crystal & space group & case & theory & result \\
\hline
tetragonal Ga4SnSb2Te & I-42m & - & AMSET without the carriers' screening of phonons (r²SCAN's bands fitted to HSE06's, with spin-orbit coupling) & polar optical phonon scattering rate of electrons in the pure crystal at 600 K 8.4 per ps \\
monoclinic SiTe2 & C2/c & temperature: 600, bands: hse06, carriers: electrons, doping: 19 & AMSET without the carriers' screening of phonons (r²SCAN's bands fitted to HSE06's, with spin-orbit coupling) & polar optical phonon scattering rate of electrons in the pure crystal at 600 K 57.7 per ps; thermoelectric power from AMSET for 10¹⁹ electrons/cm³ at 600 K -297 μV K⁻¹ \\